* GaTi2C MAX phase(10-10) surface, 13.2 Å film: r2SCAN surface energy per unit area 2.75 J m-2
* ZnAgSr2(010) surface (space group Amm2, orthorhombic), 9.1 Å film: r2SCAN surface energy per unit area 0.59 J m-2
* Co2Fe3Mn(010) surface (space group Cmmm, orthorhombic), 11.9 Å film: r2SCAN surface energy per unit area 2.70 J m-2
* wurtzite-derived Mg2SbN3(100) surface, 10.3 Å film: SevenNet-0 (machine-learned potential) surface energy per unit area 1.17 J m-2
* AlRh2Mo(110) surface (space group P4/mmm, tetragonal), 9.9 Å film: PBEsol surface energy per unit area 2.75 J m-2
* In2CuAsSe2(100) surface (space group I-4m2, tetragonal), 4.2 Å film: GAM (remark: doubtful: it includes the strain energy of another functional's geometry) surface energy per unit area 0.24 J m-2
* PdNb2Si2(100) surface (space group P4/mbm, tetragonal), 12.8 Å film: PET-MAD-S 1.6 (machine-learned potential) surface energy per unit area 2.52 J m-2
* FeB (space group Cmcm), (100) surface, 7.1 Å film: PET-OMat-S (machine-learned potential) surface energy per unit area 3.15 J m-2
* TaGe2(11-20) surface (space group P6_222, hexagonal), 6.6 Å film: LDA (remark: doubtful: it includes the strain energy of another functional's geometry) surface energy per unit area 1.87 J m-2
* Pd5PtGeSi2(010) surface (space group Amm2, orthorhombic), 11.2 Å film: SevenNet-l3i5 (machine-learned potential) surface energy per unit area 1.22 J m-2
* RhSr2BaO5(010) surface (space group Immm, orthorhombic), 8.9 Å film: PBEsol surface energy per unit area 1.46 J m-2
* Au4Sn2Bi3 (space group C2/m), (110) surface, 7.9 Å film: r2SCAN+SOC (remark: doubtful: it includes the strain energy of another functional's geometry) surface energy per unit area 0.46 J m-2
* BiKTe2(11-20) surface (space group R-3m, rhombohedral), 4.5 Å film: TM (remark: doubtful: it includes the strain energy of another functional's geometry) surface energy per unit area 0.27 J m-2
* Pd5Se (space group C2/m), (010) surface, 6.5 Å film: r2SCAN surface energy per unit area 1.10 J m-2
* Al6FeGe2(10-10) surface (space group P-62m, hexagonal), 17.5 Å film: WC (remark: doubtful: it includes the strain energy of another functional's geometry) surface energy per unit area 0.84 J m-2
* RhIr2Fe(110) surface (space group Pmm2, orthorhombic), 8.7 Å film: PBEsol (remark: not the ground state) surface energy per unit area 2.51 J m-2